Computed values

HZO (HfZrO4) in Pc, No. 7, substitutional Y impurity at the Hf site, polar orthorhombic phase, Hf and Zr in alternate (001) planes, charge 0, spin 1/2, about C1 symmetry, nucleus: Zr with 7 O at 2.03 to 2.29 Å, 2.29 Å from the atom with the most spin / DD-PBE0 on HSE06 geometries (remark: a lower, rearranged state exists; the defect's images may have set the spin's place; the isotropic part is numerically unsure by about 3 MHz; the isotropic part lacks core polarization) / isotropic ⁹¹Zr HFCC: 4.32 MHz
the gas-phase dissociative electron attachment e⁻ + ScCl2(NEt2) → ScCl2 + NEt2⁻ / r2SCAN-D4//ωB97X-D3(BJ) (remark: not checked against measurements) / thermochemical threshold at 0 K: 3.20 eV